Task: estimate the DFT-HSE06 result for an Au-for-Ga substitution (Au_Ga) in wurtzite gallium nitride (space group P63mc) (charge 0, spin 1, about Cs symmetry, nucleus: Ga with 4 N at 1.94 to 1.95 Å, 3.23 Å from the atom with the most spin) (remark: the ground state is unsure).
Answer: ⁶⁹Ga quadrupolar coupling constant C_Q 6.85 MHz, EFG asymmetry parameter η 0.01, atomic spin population (Voronoi partitioning) 0.001 electrons, PAW-sphere s spin population of the atom -0.003 electrons, site-projected net spin of p character (PAW sphere) -0.004 electrons and d-orbital spin population in the atom's PAW sphere 0.006 electrons